One impact of a neutral 25 eV Kr atom on fluorinated monoclinic HfO2(-111), with 18.3 F per nm² (incident along the normal, aimed at a point 0.1 Å from the highest Hf atom, on a line that passes 0.54 Å from F 1.8 Å above the top and 0.10 Å from Hf at the top, slab at 0 K, depths below the host's highest atom, negative above it) was studied in r²SCAN molecular dynamics (remark: one trajectory, not a mean), where its lattice kinetic energy of the slab at time 1.3 fs equals 0.00 eV, its lattice kinetic energy of the slab at time 9.8 fs equals 0.00 eV, its lattice kinetic energy of the slab at time 18.4 fs equals 0.10 eV, its lattice kinetic energy of the slab at time 29.1 fs equals 3.72 eV, its lattice kinetic energy of the slab at time 41.1 fs equals 10.49 eV and its lattice kinetic energy of the slab at time 56.6 fs equals 11.79 eV.
Within hybrid DFT (HSE06), a vacancy–Zn defect pair (V_Al–Zn_Al) in alpha-Al2O3 (space group R-3c) (charge -1, spin 3/2, about C1 symmetry, nucleus: Al with 6 O at 1.82 to 2.00 Å, 3.71 Å from the atom with the most spin, mean of 2 alike) (remark: the ground state is unsure; the isotropic part lacks core polarization) is found to have an isotropic component of the aluminum-27 hyperfine interaction of -8.17 MHz and a b(²⁷Al) = (A_∥ − A_iso)/2 of 0.48 MHz.